Simulation summary

Calculations on the (110) surface of Mo2C (space group Pbcn) (3.7 Å film) with HISS (remark: doubtful: it includes the strain energy of another functional's geometry) yield a surface energy γ of 3.14 J/m2.
With GGA-PBEsol, we obtain for a Ti2W2C3(001) slab (space group C2/m, #12) (film 5.1 angstroms in thickness) a surface energy γ of 2.97 J/m2.
Calculations on a Mg2CuInS4(100) slab (space group I-42m, #121) (film 11.2 angstroms in thickness) with r²SCAN+D4 (remark: doubtful: it includes the strain energy of another functional's geometry) yield a surface energy γ of 1.34 J/m2.
Calculations on an In2ZrF6(010) slab (space group C2/m, #12) (film 15.5 angstroms in thickness) with r²SCAN yield a surface energy γ of 0.15 J/m2.
Calculations on an In2S(10-10) slab (space group P31m, #157) (film 17.1 angstroms in thickness) with GGA-PBEsol yield a surface energy γ of 0.34 J/m2.
Calculations on a SrSnO3(11-20) slab (space group R-3c, #167) (film 11.5 angstroms in thickness) with GGA-PBEsol yield a surface energy γ of 1.23 J/m2.
With LDA, we obtain for a La4Ag3Cu(110) slab (space group P4/mmm, #123) (film 10.5 angstroms in thickness) (remark: doubtful: it includes the strain energy of another functional's geometry) a surface energy γ of 0.90 J/m2.
Calculations on a NpIrSn(10-10) slab (space group P-62m, #189) (film 6.3 angstroms in thickness) with LDA (remark: doubtful: it includes the strain energy of another functional's geometry) yield a surface energy γ of 1.69 J/m2.
With r²SCAN+SOC, we obtain for a Nb3B4(100) slab (space group Immm, #71) (film 4.7 angstroms in thickness) (remark: doubtful: it includes the strain energy of another functional's geometry) a surface energy γ of 3.33 J/m2.
Calculations on the (010) surface of Cd2ZnS2Te (space group Imm2) (4.2 Å film) with PET-MAD-S 1.6 (machine-learned potential) yield a surface energy γ of 0.33 J/m2.
With r²SCAN, we obtain for a Mg2In7(10-10) slab (space group P-31m, #162) (film 10.3 angstroms in thickness) a surface energy γ of 0.52 J/m2.
With HSE, we obtain for a TiNb5(100) slab (space group Cmmm, #65) (film 6.9 angstroms in thickness) (remark: doubtful: it includes the strain energy of another functional's geometry) a surface energy γ of 2.20 J/m2.